First-principles data

| formula | space group | experiment | theory | result |
|---|---|---|---|---|
| BeB2 | Cmcm | BeB2 (phase not stated): density 2.42 g/cm³ (pycnometry) | DFT (r2SCAN) | crystal density 2.21 g/cm^3; E_coh 5.50 eV/atom; density of states at the Fermi energy 0.077 per eV per atom |
| Cs2Zn3N2S | R-3m, no. 166 | - | DFT (r2SCAN) | crystal density 4.67 g/cm^3; energy relative to competing phases 173 meV atom⁻¹; E_coh 2.60 eV/atom |
| FeCl2 | P-6m2, no. 187 | FeCl2 (R-3m): cohesive energy 3.47 eV per atom (heats of formation); FeCl2 (lawrencite, R-3m): density 3.16 g/cm³ (specific gravity) | r²SCAN+rVV10 | crystal density 3.29 g/cm^3; E_coh 3.55 eV/atom |
| HfRh3 | Pm-3m | - | DFT (PBE) | crystal density 13.17 g/cm^3; energy relative to competing phases -138 meV atom⁻¹; E_coh 6.62 eV/atom; density of states at the Fermi energy 0.93 per eV per atom |
| AlF3 | Pm-3m, no. 221 | AlF3 (R-3c): density 3.197 g/cm³ (293 K), cohesive energy 2067.5 kJ/mol, or 5.3571 eV per atom (298.15 K, enthalpy of atomisation at 298 K) | DFT (PBE) | crystal density 2.89 g/cm^3; energy relative to competing phases 2 meV atom⁻¹; E_coh 5.25 eV/atom |
| RhPdAs | Pnma, no. 62 | - | DFT (r2SCAN) | crystal density 10.46 g/cm^3; E_coh 4.63 eV/atom; density of states at the Fermi energy 0.193 per eV per atom |
| C2H3N2S2 | P1, no. 1 | - | r²SCAN+D3 | crystal density 1.57 g/cm^3 |
| ScRhSi | Pnma | - | DFT (PBE) | crystal density 6.05 g/cm^3; energy relative to competing phases -72 meV atom⁻¹; E_coh 5.91 eV/atom; density of states at the Fermi energy 0.40 per eV per atom |
| AlNbO4 | Cmcm, no. 63 | - | DFT (PBE) | crystal density 4.17 g/cm^3; energy relative to competing phases 140 meV atom⁻¹; E_coh 6.51 eV/atom |
| Pb2(SeO4)F2 | C2/c, no. 15 | - | r²SCAN+rVV10 | crystal density 7.39 g/cm^3; energy relative to competing phases -8 meV atom⁻¹; E_coh 4.05 eV/atom |
| Sc3Pt3Al2Si | P-62m, no. 189 | - | DFT (r2SCAN) | crystal density 8.78 g/cm^3; energy relative to competing phases 193 meV atom⁻¹; E_coh 5.61 eV/atom; density of states at the Fermi energy 0.46 per eV per atom |
| PuHg2 | P6/mmm, no. 191 | - | hybrid DFT (HSE06) | crystal density 14.48 g/cm^3 |